At the transition-state theory on r2SCAN+rVV10 level, the etch step (*O)3Si(OCH3) + HCl(g) → (*O)3SiCl + CH3OH(g) (HCl replacing OCH3) on (101) α-cristobalite SiO2 bearing 4.9 OCH3 groups per nm² (1.63 nm² cell) (remark: this method missed its lab check on barriers) shows a log₁₀ of the barrier-crossing rate (s⁻¹ per free site) from the gas phase at 25 °C and 1 Torr of -15.6, a log₁₀ of the barrier-crossing rate (s⁻¹ per free site) from the gas phase at 250 °C and 1 Torr of -8.0, a log₁₀ of the barrier-crossing rate (s⁻¹ per free site) from the gas phase at 600 °C and 1 Torr of -3.9, a log base 10 of the per-second reaction rate constant of the adsorbed species at 25 °C of -11.6, a log base 10 of the per-second reaction rate constant of the adsorbed species at 250 °C of -1.6 and a log base 10 of the per-second reaction rate constant of the adsorbed species at 600 °C of 3.6.